Si(110), with one H on each top Si atom, etch step (*Si)(*SiH)SiBr2 + HBr(g) → (*SiH)SiBr3 + *SiH (HBr breaking the Si-Si back bond; once the site has reacted with 1 HBr), 1.25 nm² cell / r²SCAN+rVV10 / bond length d_Si–Br in the product for the bond formed in the reaction 2.22 Å / bond length d_Si–H in the product for the bond formed in the reaction 1.49 Å
cubic BN (F-43m) with C/(C+N) = 3.12% (2.7×10²¹ cm⁻³), periodic impurity array (q = 0), undoped r2SCAN latt. params., site sym. -43m, w/o SOC / TASK on r²SCAN geometries (remark: not checked against measurements; another form is close in energy, and other methods may prefer it) / depth of the Fermi level below the VBM 0.265 eV / conduction band minimum relative to the Fermi level 5.446 eV